First-principles data

## tetragonal BaCu2As2 (space group I4/mmm, no. 139)
r2SCAN with the coupling to phonons results
electronic heat capacity coefficient γel (r2SCAN functional): 12.89 mJ/(mol K²)